formula; symmetry; functional; result
SrLaIn6; P4/mmm; DFT (r2SCAN); "ε_1 at 633 nm -22; imaginary part of the relative permittivity at 633 nm 18"
Ca2La3Rh2; C2/m; DFT (r2SCAN); theoretical energy band gap 0.00 eV
Y4RuCl4; C2/c; r2SCAN+rVV10; atomic volume 25.9 Å^3/atom
trigonal lanthanum orthotellurate (La₂TeO₆); P321; DFT (r2SCAN); "electron effective mass for density of states calculations 1.0 m_e; CB effective density of states at 300 K 2.7e+19 cm^-3; energy offset of the second conduction band from the first 0.17 eV; m_h* 5.3 m_e; m_dh* 4.3 m_e; N_V (300 K) 2.3e+20 cm^-3"
triclinic C₁₆H₁₅AgN₄O₃S; P1̄; hybrid DFT (HSE06); theoretical energy band gap 3.37 eV
trigonal Nd₂H₂I₃Br; P3m1; r2SCAN+rVV10; atomic volume 27.3 Å^3/atom
rhombohedral strontium nitride fluoride (Sr₂NF); R3m; DFT (r2SCAN); VB1–VB2 splitting 0.06 eV
NbRh2Au; Pmmn; DFT (r2SCAN); "average QTAIM charge of Nb 1.50 e; average QTAIM charge of Rh -0.43 e; average QTAIM charge of Au -0.64 e"
orthorhombic Ca₂Zn₂Si₃; Cmcm; DFT (r2SCAN); "colour parameter L* 74; CIELAB a* 2; CIE b* -5; C* 6"
orthorhombic Ca₂Pt₃Au₄; Fmmm; DFT (r2SCAN); "interband part of Im ε(ω) at a photon energy of 0.5 eV 27; interband part of Im ε(ω) at a photon energy of 0.75 eV 52; interband part of Im ε(ω) at a photon energy of 1 eV 46; interband part of Im ε(ω) at a photon energy of 1.25 eV 32; interband part of Im ε(ω) at a photon energy of 1.5 eV 29; interband part of Im ε(ω) at a photon energy of 2 eV 19"
cubic NiFeCr₄S₈; F4̄3m; DFT (r2SCAN); net magnetization 0.43 μB/atom
VFe5Al2; I4/mmm; DFT (r2SCAN); "per-atom electron population of the occupied V(3d) states 3.9; DOS-weighted average of E − E_F over occupied V 3d states -2.45 eV; per-atom electron population of the occupied Fe(3d) states 6.8; DOS-weighted average of E − E_F over occupied Fe 3d states -2.78 eV; per-atom electron population of the occupied Al(3p) states 2.6; DOS-weighted average of E − E_F over occupied Al 3p states -3.87 eV"
hexagonal Cr₄ZnGeC₂; P6̄m2; DFT (r2SCAN); "volume-normalised absorption cross-section of a small spherical particle in water over 400–700 nm 15 μm²/μm³; volume-normalised absorption cross-section of a small spherical particle in water over 700–1350 nm 4.1 μm²/μm³"
monoclinic Ba₅Au₅Zn₂; C2/m; DFT (r2SCAN); "minimum Au–Zn interatomic distance 2.61 Å; shortest Au–Au distance 3.31 Å; minimum Ba–Au interatomic distance 3.37 Å; minimum Ba–Zn interatomic distance 3.42 Å"
La2Pd3Sn5; Ibam; DFT (r2SCAN); "per-atom electron population of the occupied La(5d) states 2.2; DOS-weighted average of E − E_F over occupied La 5d states -2.43 eV; per-atom electron population of the occupied La(4f) states 0.2; DOS-weighted average of E − E_F over occupied La 4f states -1.65 eV; per-atom electron population of the occupied Pd(4d) states 9.3; DOS-weighted average of E − E_F over occupied Pd 4d states -3.66 eV"
MgPt4ZnGa2; R-3m; DFT (r2SCAN); "colour parameter L* 76; CIELAB a* 7; CIE b* 14; C* 16"
SrPaO2N; I4/mcm; DFT (r2SCAN); atomic volume 16.0 Å^3/atom
AgAu2Sn8; C2/m; DFT (r2SCAN); "interband part of Im ε(ω) at a photon energy of 0.5 eV 169; interband part of Im ε(ω) at a photon energy of 0.75 eV 102; interband part of Im ε(ω) at a photon energy of 1 eV 76; interband part of Im ε(ω) at a photon energy of 1.25 eV 54; interband part of Im ε(ω) at a photon energy of 1.5 eV 41; interband part of Im ε(ω) at a photon energy of 2 eV 27"
MgCo4Si6; I-42m; DFT (r2SCAN); "Co-3d N(E_F) per eV per Co atom 0.27; Si-3p N(E_F) per eV per Si atom 0.11"
Cs2PtPa3O12; R-3m; DFT (r2SCAN); "m_h* (ab plane) 7.7 m_e; m_h* (∥ c) 2.8 m_e"
monoclinic Li₃PmSc₂S₆; C2/m; DFT (r2SCAN); VB1–VB2 splitting 0.00 eV
monoclinic Mn₁₃Al₄Sb₂Si₂O₂₈; C2/m; hybrid DFT (HSE06); theoretical energy band gap 2.88 eV
tetragonal K₄Ag₃F₁₀; I4/mmm; DFT (r2SCAN); "minimum Ag–F interatomic distance 2.15 Å; minimum K–F interatomic distance 2.55 Å"
orthorhombic Y₂RhZn; Amm2; DFT (r2SCAN); "Drude plasma energy ħΩ_p 3.30 eV; rms Fermi velocity ⟨v_F²⟩^(1/2) 3.68 ×10⁵ m/s; ρ·λ 18.9 ×10⁻¹⁶ Ω m²; plasma frequency along the direction where it is lowest 2.80 eV; highest plasma frequency ω_p in any direction 3.52 eV; product of bulk resistivity and mean free path (ρ_0λ) along the optimal axis 15.4 ×10⁻¹⁶ Ω m²"